Computed values

CoAgCu2 (Pmm2), +0.8% strain applied along the [001] axis by PBEsol (remark: doubtful) => applied uniaxial stress (σ > 0 for tension) 1.049 GPa
ordered W0.5Mo0.5O3 (Pmm2), +3% strain applied along the [100] axis by PBE => applied uniaxial stress (σ > 0 for tension) 11.86 GPa
Co3NiCu (R3m), uniaxial ε_[0001] = +1.6%, ε⊥ = 0 by PBEsol (remark: doubtful) => applied uniaxial stress (σ > 0 for tension) 6.149 GPa
Ta2NbVO10 (Pm), +3% strain applied along the [100] axis by r2SCAN => applied uniaxial stress (σ > 0 for tension) 4.987 GPa
Cs2SnGeI6 (P4/m), -3% strain applied along the [001] axis by PBE => applied uniaxial stress (σ > 0 for tension) -1.037 GPa
high quartz (SiO2), uniaxial ε_[1-100] = +4.5%, ε⊥ = 0 by r2SCAN => applied uniaxial stress (σ > 0 for tension) 9.548 GPa
Au4InBi (R3), uniaxial ε_[0001] = +3%, ε⊥ = 0 by PBEsol => applied uniaxial stress (σ > 0 for tension) 3.205 GPa
SrC2-II (C2/c), -2% strain applied along the [001] axis by optB88-vdW => applied uniaxial stress (σ > 0 for tension) -0.505 GPa
Ge2BiGaTe5 (P3m1), +1% strain applied along the [1-100] axis by r2SCAN+rVV10 => applied uniaxial stress (σ > 0 for tension) -0.203 GPa
CdNi3O4 (Pm-3m), -0.5% strain applied along the [111] axis by PBEsol => applied uniaxial stress (σ > 0 for tension) -0.471 GPa
Pd3AuCu4 (Pmm2), -2% strain applied along the [001] axis by PBEsol (remark: doubtful) => applied uniaxial stress (σ > 0 for tension) -3.655 GPa
CoNiSi4 (R-3m), +3% strain applied along the [0001] axis by PBEsol (remark: doubtful) => applied uniaxial stress (σ > 0 for tension) 6.995 GPa
Cu2InAlO4 (R-3m), uniaxial ε_[0001] = +3%, ε⊥ = 0 by PBEsol (remark: doubtful) => applied uniaxial stress (σ > 0 for tension) 12.73 GPa
LaLuO3 (P3m1), uniaxial ε_[11-20] = +1.5%, ε⊥ = 0 by PBEsol => applied uniaxial stress (σ > 0 for tension) 3.289 GPa
wurtzite ZnTe (P63mc), -3% uniaxial strain along [0001] by PBEsol (remark: doubtful) => applied uniaxial stress (σ > 0 for tension) -2.814 GPa
OsSbS (P21/c), +4.5% uniaxial strain along [100] by PBEsol => applied uniaxial stress (σ > 0 for tension) 10.22 GPa
Ba2CaHf3O9 (Amm2), uniaxial ε_[100] = +2.4%, ε⊥ = 0 by PBE => applied uniaxial stress (σ > 0 for tension) 6.632 GPa
γ-Ag5Zn8, uniaxial ε_[111] = +3%, ε⊥ = 0 by PBEsol => applied uniaxial stress (σ > 0 for tension) 4.047 GPa
cubic perovskite PbGeO3, uniaxial ε_[001] = +2%, ε⊥ = 0 by PBEsol (remark: doubtful) => applied uniaxial stress (σ > 0 for tension) 5.059 GPa
ordered Si0.125Ge0.875 (P3m1), -4.5% strain applied along the [0001] axis by r2SCAN => applied uniaxial stress (σ > 0 for tension) -7.910 GPa
CuAu-ordered Ga0.5Al0.5N (P-4m2), +1.5% strain applied along the [001] axis by LDA (remark: doubtful) => applied uniaxial stress (σ > 0 for tension) 2.579 GPa
NdIr3B2 (P6/mmm), -2.4% uniaxial strain along [11-20] by PBEsol (remark: doubtful: the cell may not be fully relaxed) => applied uniaxial stress (σ > 0 for tension) -6.006 GPa
GaAlNP (P3m1), -2% strain applied along the [11-20] axis by PBE (remark: doubtful: the cell isn't fully relaxed) => applied uniaxial stress (σ > 0 for tension) -2.521 GPa
Pb3CdSeTe3 (Pmmm), -2.4% uniaxial strain along [010] by PBE => applied uniaxial stress (σ > 0 for tension) -2.861 GPa